Simulation summary

At the rev-vdW-DF2 level, PtPd2Se6 [C2/m] (remark: doubtful: it includes the strain energy of another functional's geometry) shows a formation energy of -0.32 eV/atom.

At the DFT (r2SCAN) level, Pb2Mg6Se7S [Cm] shows a formation energy of -1.21 eV/atom.

According to DFT (LDA), Sn2Se3 [R-3m] has a formation energy of -0.39 eV/atom.

According to DFT (r2SCAN), Hf5Se3S [Cm] has a formation energy of -1.11 eV/atom.

At the DFT-PBEsol level, Li2SnS2Se [Cmc21] shows a formation energy of -0.88 eV/atom.

According to PBEsol+D3(BJ), C6H14N4O4Se2 [P-1] (remark: doubtful: it includes the strain energy of another functional's geometry) has a formation energy of -0.43 eV/atom.

According to hybrid DFT (HSE06), Pt7Pd [Fm-3m] (remark: doubtful: it includes the strain energy of another functional's geometry) has a formation energy of -0.05 eV/atom.

At the SCAN+rVV10 level, LiNbIrAl [F-43m] shows a formation energy of -0.85 eV/atom.

According to PET-MAD-S 1.6+D3(BJ) (machine-learned potential), C6H18Si2Se [C2/c] has a formation energy of -0.24 eV/atom.

At the SCAN+rVV10 level, Ba2AlPbS6 [P4/mmm] (remark: doubtful: it includes the strain energy of another functional's geometry) shows a formation energy of -1.20 eV/atom.

According to optB88-vdW, Ag2HgBr2I2 [P1] has a formation energy of -0.59 eV/atom.

At the DFT-PBEsol level, rhombohedral AgBiSe2 shows a formation energy of -0.26 eV/atom. Measurements on AgBiSe2 (P-3m1) find a formation enthalpy of -94.1 kJ/mol (298 K, EMF).

At the WC level, Al3NP2 [P3m1] shows a formation energy of -0.60 eV/atom.

At the rev-vdW-DF2 level, GeW4Se10 [P-3m1] shows a formation energy of -0.23 eV/atom.

According to hybrid DFT (HSE06), ZnBH5 [C2/c] has a formation energy of 0.04 eV/atom.

According to r2SCAN-L, TiCuB [R-3m] has a formation energy of -0.42 eV/atom.

According to MACE-MPA-0 (machine-learned potential), VHg [R-3m] (remark: not the ground state) has a formation energy of 0.51 eV/atom.

According to PET-OMat-S (machine-learned potential), Ti3WAl2 [P4/mmm] has a formation energy of -0.31 eV/atom.

At the DFT-PBEsol level, Sc2Mn2Ga2C [C2/m] shows a formation energy of -0.51 eV/atom.

According to DFT (r2SCAN), Cu2MnGeSe4 [Pmn21] has a formation energy of -0.46 eV/atom.

At the revTPSS level, CuCdAlS3 [Cm] (remark: doubtful: it includes the strain energy of another functional's geometry) shows a formation energy of -0.66 eV/atom.

According to hybrid DFT (HSE06), FeIr4Cd3 [P4/mmm] has a formation energy of 0.14 eV/atom.

At the AM05 level, Sr2PdAl [R3m] (remark: doubtful: it includes the strain energy of another functional's geometry) shows a formation energy of -0.41 eV/atom.

According to BEEF-vdW, PuPd [Pnma] has a formation energy of -0.60 eV/atom.